DFT results

* 3C-SiC, complex of aluminum at the silicon position and aluminum at the silicon position, 3C polytype, charge -1, spin 1/2, about C2v symmetry, nucleus: Si with 4 C at 1.87 to 1.90 Å, 4.78 Å from the atom with the most spin, mean of 2 alike: r2SCAN on HSE06 geometries atomic spin population (Voronoi partitioning) 0.007 electrons
* monoclinic HfO2 (P21/c), In on Hf's site next to Y on Hf's site, charge -1, spin 1/2, about C1 symmetry, nucleus: Y with 7 O at 2.17 to 2.34 Å, part of the defect, 4.3 Å from the atom with the most spin: PBEsol on HSE06 geometries (remark: this charge is never the stable one) atomic spin population (Voronoi partitioning) 0.002 electrons